DFT results

BaIr2In8 (space group C2/m) was studied in r²SCAN, where its spectral reflectance R(λ) at 450 nm equals 53 %, its spectral reflectance R(λ) at 550 nm equals 56 %, its spectral reflectance R(λ) at 633 nm equals 57 % and its spectral reflectance R(λ) at 650 nm equals 57 %.
Ga$_{7}$In$_{6}$ (space group #166) was studied in r²SCAN, where its spectral reflectance R(λ) at 450 nm equals 92 %, its spectral reflectance R(λ) at 550 nm equals 92 %, its spectral reflectance R(λ) at 633 nm equals 92 % and its spectral reflectance R(λ) at 650 nm equals 92 %.
Within r²SCAN, SrCuSn2 (space group Cmcm) is found to have a spectral reflectance R(λ) at 450 nm of 45 %, a spectral reflectance R(λ) at 550 nm of 50 %, a spectral reflectance R(λ) at 633 nm of 49 % and a spectral reflectance R(λ) at 650 nm of 49 %.
Within r2SCAN+rVV10, BiBa$_{2}$Sb$_{2}$ (space group #127) is found to have a spectral reflectance R(λ) at 450 nm of 40 %, a spectral reflectance R(λ) at 550 nm of 44 %, a spectral reflectance R(λ) at 633 nm of 46 % and a spectral reflectance R(λ) at 650 nm of 46 %.
Within r²SCAN, InIr$_{2}$Ti$_{6}$ (space group #12) is found to have a spectral reflectance R(λ) at 450 nm of 52 %, a spectral reflectance R(λ) at 550 nm of 56 %, a spectral reflectance R(λ) at 633 nm of 57 % and a spectral reflectance R(λ) at 650 nm of 57 %.
Within r²SCAN, InHg$_{2}$Li$_{8}$ (space group #166) is found to have a spectral reflectance R(λ) at 450 nm of 34 %, a spectral reflectance R(λ) at 550 nm of 86 %, a spectral reflectance R(λ) at 633 nm of 87 % and a spectral reflectance R(λ) at 650 nm of 87 %.
LaSc2In2 (space group P4/mbm) was studied in r²SCAN, where its spectral reflectance R(λ) at 450 nm equals 50 %, its spectral reflectance R(λ) at 550 nm equals 50 %, its spectral reflectance R(λ) at 633 nm equals 55 % and its spectral reflectance R(λ) at 650 nm equals 55 %.
Ba3Ag (space group Immm) was studied in r²SCAN, where its spectral reflectance R(λ) at 450 nm equals 42 %, its spectral reflectance R(λ) at 550 nm equals 44 %, its spectral reflectance R(λ) at 633 nm equals 48 % and its spectral reflectance R(λ) at 650 nm equals 48 %.
IrTi (space group #63) was studied in r²SCAN, where its spectral reflectance R(λ) at 450 nm equals 55 %, its spectral reflectance R(λ) at 550 nm equals 55 %, its spectral reflectance R(λ) at 633 nm equals 56 % and its spectral reflectance R(λ) at 650 nm equals 56 %.
YRh12B6 (space group R-3m) was studied in r²SCAN, where its spectral reflectance R(λ) at 450 nm equals 57 %, its spectral reflectance R(λ) at 550 nm equals 59 %, its spectral reflectance R(λ) at 633 nm equals 61 % and its spectral reflectance R(λ) at 650 nm equals 61 %.
PtRh$_{3}$Nb$_{2}$ (space group #65) was studied in r²SCAN, where its spectral reflectance R(λ) at 450 nm equals 60 %, its spectral reflectance R(λ) at 550 nm equals 62 %, its spectral reflectance R(λ) at 633 nm equals 63 % and its spectral reflectance R(λ) at 650 nm equals 63 %.
Within r²SCAN, Al$_{2}$RuNi (space group #123) is found to have a spectral reflectance R(λ) at 450 nm of 45 %, a spectral reflectance R(λ) at 550 nm of 53 %, a spectral reflectance R(λ) at 633 nm of 56 % and a spectral reflectance R(λ) at 650 nm of 55 %.
Nb$_{3}$C$_{2}$S (space group #194) was studied in r²SCAN, where its spectral reflectance R(λ) at 450 nm equals 59 %, its spectral reflectance R(λ) at 550 nm equals 66 %, its spectral reflectance R(λ) at 633 nm equals 70 % and its spectral reflectance R(λ) at 650 nm equals 70 %.
Within r²SCAN, InPd (space group #12) is found to have a spectral reflectance R(λ) at 450 nm of 55 %, a spectral reflectance R(λ) at 550 nm of 50 %, a spectral reflectance R(λ) at 633 nm of 61 % and a spectral reflectance R(λ) at 650 nm of 63 %.
Ta$_{4}$YC$_{4}$ (space group #87) was studied in r²SCAN, where its spectral reflectance R(λ) at 450 nm equals 50 %, its spectral reflectance R(λ) at 550 nm equals 50 %, its spectral reflectance R(λ) at 633 nm equals 53 % and its spectral reflectance R(λ) at 650 nm equals 54 %.
Within r2SCAN+rVV10, ZnSnBiSb (space group R3m) is found to have a spectral reflectance R(λ) at 450 nm of 47 %, a spectral reflectance R(λ) at 550 nm of 40 %, a spectral reflectance R(λ) at 633 nm of 38 % and a spectral reflectance R(λ) at 650 nm of 38 %.
Ir$_{2}$RhNiLa$_{6}$ (space group #146) was studied in r²SCAN, where its spectral reflectance R(λ) at 450 nm equals 48 %, its spectral reflectance R(λ) at 550 nm equals 47 %, its spectral reflectance R(λ) at 633 nm equals 46 % and its spectral reflectance R(λ) at 650 nm equals 47 %.
Al$_{3}$MoHf$_{2}$ (space group #166) was studied in r²SCAN, where its spectral reflectance R(λ) at 450 nm equals 49 %, its spectral reflectance R(λ) at 550 nm equals 49 %, its spectral reflectance R(λ) at 633 nm equals 53 % and its spectral reflectance R(λ) at 650 nm equals 53 %.
Ga$_{2}$CuMg (space group #160) was studied in r²SCAN, where its spectral reflectance R(λ) at 450 nm equals 63 %, its spectral reflectance R(λ) at 550 nm equals 68 %, its spectral reflectance R(λ) at 633 nm equals 67 % and its spectral reflectance R(λ) at 650 nm equals 67 %.
Within r²SCAN, Sn$_{2}$Ga$_{3}$AuCa$_{3}$ (space group #189) is found to have a spectral reflectance R(λ) at 450 nm of 59 %, a spectral reflectance R(λ) at 550 nm of 65 %, a spectral reflectance R(λ) at 633 nm of 63 % and a spectral reflectance R(λ) at 650 nm of 62 %.
Within r²SCAN, Zr$_{5}$HfP$_{6}$ (space group #12) is found to have a spectral reflectance R(λ) at 450 nm of 40 %, a spectral reflectance R(λ) at 550 nm of 36 %, a spectral reflectance R(λ) at 633 nm of 39 % and a spectral reflectance R(λ) at 650 nm of 42 %.
Ga$_{5}$Ag$_{2}$ (space group #166) was studied in r²SCAN, where its spectral reflectance R(λ) at 450 nm equals 85 %, its spectral reflectance R(λ) at 550 nm equals 87 %, its spectral reflectance R(λ) at 633 nm equals 85 % and its spectral reflectance R(λ) at 650 nm equals 86 %.
Within r²SCAN, Ga$_{5}$CuIrLa (space group #44) is found to have a spectral reflectance R(λ) at 450 nm of 54 %, a spectral reflectance R(λ) at 550 nm of 56 %, a spectral reflectance R(λ) at 633 nm of 57 % and a spectral reflectance R(λ) at 650 nm of 57 %.
Ho2OsGe2 (space group C2/m) was studied in r²SCAN, where its spectral reflectance R(λ) at 450 nm equals 42 %, its spectral reflectance R(λ) at 550 nm equals 43 %, its spectral reflectance R(λ) at 633 nm equals 44 % and its spectral reflectance R(λ) at 650 nm equals 45 %.